copper silver chloride (CuAgCl2) (P-4m2), at 3 GPa | DFT-PBEsol | lattice constant a 3.591 Å | c 6.254 Å | ρ_calc 4.990 g/cm^3 | average distance from each atom to its closest neighbor 2.319 Å | shortest bond length from Cl to its first coordination sphere 2.252 Å | longest Cl–X distance (X = first-shell neighbor) 2.519 Å
tantalum niobium carbide (TaNb2C3) (P-6m2), +2.4% biaxial strain in the (0001) plane | DFT-PBEsol | lattice constant a 3.774 Å | c 13.09 Å | ρ_calc 8.289 g/cm^3 | average distance from each atom to its closest neighbor 2.178 Å | shortest bond length from Nb to its first coordination sphere 2.179 Å | longest Nb–X distance (X = first-shell neighbor) 2.188 Å